According to r2SCAN with HSE06 band edges, oxygen-site chlorine (Cl_O) in cubic Na3SbO3 (space group I-43m, #217) (in the growth that favours it most) has a defect formation energy at the valence band maximum (q = +1) of 0.28 eV, a defect formation energy at the valence band maximum (q = 0) of 2.16 eV and a defect formation energy at the valence band maximum (q = -1) of 5.10 eV.
According to r2SCAN with HSE06 band edges, oxygen-site nitrogen (N_O) in beta-trilithium phosphate (site 4b at 0.21 0.69 0.4) has a number of unpaired electrons per defect of charge +1 of 2, a number of unpaired electrons per defect of charge 0 of 1 and a number of unpaired electrons per defect of charge -1 of 0.00.
At the r2SCAN level, Cl on O's site next to Ga on Zn's site in wurtzite ZnO (space group P63mc) shows a complex binding energy (Cl_O• + Ga_Zn• ⇌ (Cl_O-Ga_Zn)••, energy cost of separating the pair) of -0.89 eV.
According to r2SCAN, zirconium-site strontium next to zirconium-site tantalum (Sr_Zr–Ta_Zr) in m-zirconium oxide (remark: the host may rearrange around Sr_Zr–Ta_Zr(+1)) has a metastable charge-state transition level (+/0) referenced to the VBM of 0.34 eV.
At the r2SCAN level, cubic TiFeCoGa (100) (space group F-43m, #216) (FeCo termination above TiGa and, on the other side, TiGa termination above FeCo) shows an average surface formation energy of 3.17 J/m^2 and an average isotropic surface stress (positive = tensile) of 3.5 N/m.
According to r2SCAN+rVV10 with HSE06 band edges, a vacant indium site (Va_In) in monoclinic InGa2Sb3 (space group Cc, #9) (in the growth that favours it most) has a ΔHf (EF = E_VBM + Eg/2) of 2.06 eV.
At the r2SCAN with HSE06 band edges level, titanium-site cobalt (Co_Ti) in monoclinic Ag2Ti4O9 (space group C2/m, #12) (site 4i at 0.3 0 0.61) shows an emission linewidth at 300 K for electron capture by the 0 charge state of 0.45 eV.
At the r2SCAN level, monoclinic BaCF (20-1) (space group C2/m, #12) (F termination above C, from the bulk band edges) shows an ionization potential of 5.27 eV.